Calculated properties

- free pair of neutral silicon and chromium atoms, lowest electronic state found, classical scattering, repulsive part of the potential, vs. center-of-mass energy: scalar-relativistic CCSD(T) (remark: not checked against measurements) cross section for momentum transfer at an energy of 100 eV 3.04 Å²
- free pair of neutral bromine and ruthenium atoms, lowest electronic state found, classical scattering, repulsive part of the potential, vs. center-of-mass energy: scalar-relativistic PBE0 (remark: not checked against measurements) cross section for momentum transfer at an energy of 100 eV 4.55 Å², cross section for momentum transfer at an energy of 300 eV 2.95 Å², cross section for momentum transfer at an energy of 1000 eV 1.61 Å², cross section for momentum transfer at an energy of 3000 eV 0.843 Å²
- free pair of neutral titanium and palladium atoms, lowest electronic state found, classical scattering, repulsive part of the potential, vs. center-of-mass energy: scalar-relativistic ωB97M-V (remark: not checked against measurements) cross section for momentum transfer at an energy of 100 eV 3.81 Å², cross section for momentum transfer at an energy of 300 eV 2.42 Å², cross section for momentum transfer at an energy of 1000 eV 1.36 Å², cross section for momentum transfer at an energy of 3000 eV 0.701 Å²
- an isolated pair of neutral H and O atoms, lowest electronic state found, classical scattering by the repulsive part of the potential, by centre-of-mass energy: scalar-relativistic CCSD(T) (remark: not checked against measurements) cross section for momentum transfer at an energy of 100 eV 0.374 Å², cross section for momentum transfer at an energy of 300 eV 0.151 Å², cross section for momentum transfer at an energy of 1000 eV 0.0382 Å²
- free pair of neutral germanium and iodine atoms, lowest electronic state found, classical scattering, repulsive part of the potential, vs. center-of-mass energy: scalar-relativistic PBE0 (remark: not checked against measurements) cross section for momentum transfer at an energy of 100 eV 4.87 Å², cross section for momentum transfer at an energy of 300 eV 3.04 Å², cross section for momentum transfer at an energy of 1000 eV 1.69 Å², cross section for momentum transfer at an energy of 3000 eV 0.884 Å²
- an isolated pair of neutral C and Os atoms, lowest electronic state found, classical scattering by the repulsive part of the potential, by centre-of-mass energy: scalar-relativistic LDA (remark: not checked against measurements) cross section for momentum transfer at an energy of 100 eV 2.51 Å², cross section for momentum transfer at an energy of 300 eV 1.57 Å², cross section for momentum transfer at an energy of 1000 eV 0.797 Å², cross section for momentum transfer at an energy of 3000 eV 0.375 Å²
- free pair of neutral silver and antimony atoms, lowest electronic state found, classical scattering, repulsive part of the potential, vs. center-of-mass energy: scalar-relativistic ωB97M-V (remark: not checked against measurements) cross section for momentum transfer at an energy of 100 eV 5.40 Å², cross section for momentum transfer at an energy of 300 eV 3.55 Å², cross section for momentum transfer at an energy of 1000 eV 1.99 Å², cross section for momentum transfer at an energy of 3000 eV 1.08 Å²
- free pair of neutral hydrogen and palladium atoms, lowest electronic state found, classical scattering, repulsive part of the potential, vs. center-of-mass energy: scalar-relativistic r2SCAN (remark: not checked against measurements) cross section for momentum transfer at an energy of 100 eV 1.02 Å², cross section for momentum transfer at an energy of 300 eV 0.509 Å², cross section for momentum transfer at an energy of 1000 eV 0.184 Å², cross section for momentum transfer at an energy of 3000 eV 0.0588 Å²